Computed values

According to r²SCAN with half a core hole, the O atom (of those within 4 Å) whose 1s level changes most at an O vacancy (charge 0) in a-In–Ga–Zn–O with cation ratio In:Ga:Zn = 1:3:6 (remark: such values missed their lab check; a learned potential made the glass; some sites may ionize in a larger cell; some sites include a lasting rearrangement of the glass) has a scatter (1σ) of the shift of the centroid of the O K-edge absorption (over 33 sites) of 0.16 eV, a shift of the centroid of the O K-edge absorption (relative to the same atom without the defect, mean over the 3 sites where it's bonded to 1 Ga and 2 Zn) of -0.11 eV, a shift of the centroid of the O K-edge absorption (relative to the same atom without the defect, mean over the 9 sites where it's bonded to 1 Ga and 3 Zn) of -0.10 eV, a shift of the centroid of the O K-edge absorption (relative to the same atom without the defect, mean over the 5 sites where it's bonded to 1 In, 1 Ga and 2 Zn) of -0.27 eV and a shift of the centroid of the O K-edge absorption (relative to the same atom without the defect, mean over the 3 sites where it's bonded to 1 In and 3 Zn) of -0.16 eV. According to r²SCAN with a full core hole, the O atom (of those within 4 Å) whose 1s level changes most at an O vacancy (charge +2) in a-In–Ga–Zn–O with cation ratio In:Ga:Zn = 2:1:1 (remark: such values missed their lab check; a learned potential made the glass; some sites aren't minima in HSE06; some sites include a lasting rearrangement of the glass) has a scatter (1σ) of the shift of the centroid of the O K-edge absorption (over 34 sites) of 0.26 eV, a shift of the centroid of the O K-edge absorption (relative to the same atom without the defect, mean over the 4 sites where it's bonded to 2 In and 1 Ga) of -0.13 eV, a shift of the centroid of the O K-edge absorption (relative to the same atom without the defect, mean over the 4 sites where it's bonded to 2 In, 1 Ga and 1 Zn) of -0.09 eV, a shift of the centroid of the O K-edge absorption (relative to the same atom without the defect, mean over the 3 sites where it's bonded to 2 In and 2 Zn) of -0.09 eV, a shift of the centroid of the O K-edge absorption (relative to the same atom without the defect, mean over the 3 sites where it's bonded to 3 In and 1 Ga) of -0.30 eV and a shift of the centroid of the O K-edge absorption (relative to the same atom without the defect, mean over the 6 sites where it's bonded to 1 In, 1 Ga and 1 Zn) of 0.11 eV.